Within PBEsol, randomly placed Mo atoms on Al sites in RuAl (Pm-3m) (6.1 per 100 lattice sites, or 12% of the Al sites) is found to have a typical nearest-neighbour Mo–Mo separation of 3.85 Å, a typical separation of Mo from its nearest Al neighbour of 2.96 Å, a typical separation of Mo from its nearest Ru neighbour of 2.53 Å, a typical nearest-neighbour Al–Al separation of 2.96 Å, a typical separation of Al from its nearest Ru neighbour of 2.57 Å and a typical nearest-neighbour Ru–Ru separation of 2.97 Å.